Simulation summary

According to HSE06, a boron-for-oxygen substitution (B_O) in alpha-stannous oxide (remark: this charge state isn't settled) has a distance between B and its nearest neighbor O in the +2 charge state of 1.31 Å, a boron displacement from the lattice site in the +2 charge state of 0.70 Å, a distance between B and its nearest neighbor Sn in the -1 charge state of 2.22 Å and a boron displacement from the lattice site in the -1 charge state of 0.08 Å.